First-principles data

Hf2ZrTiO8 [Pmm2], -2% biaxial strain in the (001) plane | PBEsol | calculated energy gap 3.51 eV
V2O2Se [#139] | PBEsol (remark: doubtful) | ρ 5.789 g/cm³
cubic dititanium carbide, biaxial ε_∥ = +0.5%, (001) plane | PBEsol | ρ 4.559 g/cm³ | avg. NN distance r_NN 2.086 Å | minimum distance from Ti to its nearest neighbors 2.086 Å | maximum distance from Ti to its first-shell neighbors 2.093 Å | ε_zz (z normal to the (001) plane) -0.538 %
MgZnCo4O8 [#216] | SevenNet-0+D3(BJ) (machine-learned potential) | compression modulus 279 GPa